r²SCAN run on CaF8HfLi2 (space group I-4) finished: elastic constant C11 = 128 GPa, elastic constant C12 = 53.1 GPa, elastic constant C13 = 59.6 GPa, elastic constant C33 = 153 GPa, elastic constant C44 = 37.4 GPa, elastic constant C66 = 21.7 GPa
r²SCAN run on CaO10P2Ti2 (space group Fdd2) finished: Raman shift of the strongest line = 662 cm⁻¹, area fraction of the most intense Raman line in per cent = 27, Raman scattering efficiency of the most intense mode = 1600 ×10⁻⁹ per cm per sr, total Raman scattering efficiency S = 6100 ×10⁻⁹ per cm per sr, Tr(ε_∞)/3 = 3.84
r²SCAN+rVV10 run on BiOSbSr4 (space group I4mm) finished: Sr RMS displacement per axis at 298 K = 0.106 angstrom, Bi RMS displacement per axis at 298 K = 0.099 angstrom, Sb RMS displacement per axis at 298 K = 0.096 angstrom, O RMS displacement per axis at 298 K = 0.113 angstrom
HSE06+SOC run on Bi2OS2 (space group P4/nmm), electron carriers finished: thermoelectric power (TEP) at 600 K with doping of 1e+18 per cubic centimetre = -505 uV/K, thermoelectric power (TEP) at 600 K with doping of 1e+19 per cubic centimetre = -336 uV/K, thermoelectric power (TEP) at 600 K with doping of 1e+20 per cubic centimetre = -143 uV/K, thermoelectric power (TEP) at 600 K with doping of 1e+21 per cubic centimetre = -39 uV/K
r²SCAN+rVV10 run on AsBi2S2 (space group C2/m), evaluated at temperature T = 600 K finished: lattice thermal conductivity κ_L = 0.98 W/(m·K), monoisotopic lattice thermal conductivity = 0.99 W/(m·K), phonon thermal conductivity for a grain size of 100 nm = 0.82 W/(m·K), lattice heat diffusivity = 0.62 mm²/s, volumetric heat capacity at constant volume = 1.59 MJ/(m³ K), heat-capacity-weighted mean anharmonic linewidth relative to frequency (%) = 7.2
HSE06+SOC run on Ba2O8Zr3 (space group C2/m), electron carriers finished: highest power factor normalised by the relaxation time at 300 K with a Seebeck coefficient of magnitude no less than 100 microvolts per K = 6.8 ×10¹⁰ W/(m K² s)
r²SCAN+SOC run on Cu2LaO4Y (space group P-3m1), hole transport finished: thermoelectric power (TEP) at 900 K with doping of 1e+18 per cubic centimetre = 903 uV/K, thermoelectric power (TEP) at 900 K with doping of 1e+19 per cubic centimetre = 705 uV/K, thermoelectric power (TEP) at 900 K with doping of 1e+20 per cubic centimetre = 506 uV/K, thermoelectric power (TEP) at 900 K with doping of 1e+21 per cubic centimetre = 308 uV/K
r²SCAN run on Ca2N2Zn (space group I4/mmm) finished: frequency of the strongest IR mode = 293 cm⁻¹, maximum IR mode intensity = 1889 km/mol, total infrared intensity = 4381 km/mol, largest ω_LO among the polar modes = 794 cm⁻¹
r²SCAN run on Cu4ZrSe4 (space group I-42m) finished: max. EO coefficient r_ij = 3.03 pm/V, maximum n³r = 76.7 pm/V, largest n³r divided by the dielectric constant along the field = 7.92 pm/V
r²SCAN+U run on NiFe2(PO4)3 (space group R-3c), at 300 K finished: phonon frequency at 50% of cumulative κ_lat (grain size 100 nm) = 72 cm⁻¹, phonon frequency at 90% of cumulative κ_lat (grain size 100 nm) = 190 cm⁻¹
HSE06+SOC run on In2Se3 (space group Cc), hole transport finished: thermoelectric power (TEP) at 900 K with doping of 1e+18 per cubic centimetre = 677 uV/K, thermoelectric power (TEP) at 900 K with doping of 1e+19 per cubic centimetre = 480 uV/K, thermoelectric power (TEP) at 900 K with doping of 1e+20 per cubic centimetre = 288 uV/K, thermoelectric power (TEP) at 900 K with doping of 1e+21 per cubic centimetre = 123 uV/K
r²SCAN run on Bi2NbRh2Y (space group Pmn21) finished: refractive index for light polarized along the a axis = 4.391, refractive index for light polarized along the b axis = 4.360, refractive index n_c (E ∥ c) = 4.416